First-principles data

- AgReO2F4 in P-421m: r2SCAN+rVV10 density 5.73 g/cm³, energy above competing phases -5 meV/atom, cohesive energy 4.48 eV/atom
- SrBeSi in P63/mmc: DFT-r2SCAN density 3.19 g/cm³, energy above competing phases 35 meV/atom, states at Fermi level 0.21 per eV per atom
- PI3 in R-3: r2SCAN+rVV10 density 4.43 g/cm³, energy above competing phases 1 meV/atom, cohesive energy 2.04 eV/atom [expt.: PI3 (hexagonal, P63): density 4.18 g/cm³ (X-ray density)]
- rock-salt lithium fluoride: DFT-r2SCAN density 2.71 g/cm³, energy above competing phases -764 meV/atom, cohesive energy 4.40 eV/atom [expt.: density 2.64 g/cm³ (cubic, 298 K), cohesive energy 850 kJ/mol]
- SmBi(AsO4)2 in I-4: DFT-r2SCAN density 7.07 g/cm³, energy above competing phases 0 meV/atom
- Ag6BiO8 in Fm-3m: DFT-r2SCAN density 6.45 g/cm³, energy above competing phases 25 meV/atom, cohesive energy 3.13 eV/atom, states at Fermi level 0.58 per eV per atom
- CsPdCl3 in Ibam: DFT-r2SCAN density 3.61 g/cm³, energy above competing phases 13 meV/atom, cohesive energy 3.09 eV/atom
- Cs2PbGeBr6 in Fm-3m: r2SCAN+rVV10 density 4.64 g/cm³, cohesive energy 3.10 eV/atom
- Cs2KCuO2 in P42/mnm: r2SCAN+rVV10 density 4.40 g/cm³, energy above competing phases 50 meV/atom, cohesive energy 3.22 eV/atom
- PdPb2 in I4/mcm: DFT-r2SCAN density 12.20 g/cm³, energy above competing phases -3 meV/atom, cohesive energy 3.46 eV/atom, states at Fermi level 0.50 per eV per atom
- LaLuF6 in P-6: DFT-r2SCAN density 6.12 g/cm³, energy above competing phases 56 meV/atom, cohesive energy 6.09 eV/atom
- Li2PdCd in Fm-3m: DFT-r2SCAN density 6.47 g/cm³, energy above competing phases 36 meV/atom, cohesive energy 2.44 eV/atom, states at Fermi level 0.31 per eV per atom
- CsVTeO6 in P41: DFT-r2SCAN density 5.28 g/cm³, energy above competing phases 21 meV/atom, cohesive energy 4.61 eV/atom
- TiCu2Si2 in I4/mmm: r2SCAN+rVV10 density 5.76 g/cm³, cohesive energy 4.87 eV/atom, states at Fermi level 0.219 per eV per atom
- LiPbLaCl6 in P3: r2SCAN+rVV10 density 4.47 g/cm³, energy above competing phases 23 meV/atom, cohesive energy 4.08 eV/atom
- NiP2 in P21/c: DFT-r2SCAN density 4.77 g/cm³, energy above competing phases 118 meV/atom, cohesive energy 4.13 eV/atom, states at Fermi level 0.08 per eV per atom [expt.: NiP2 (C2/c): density 4.62 g/cm³]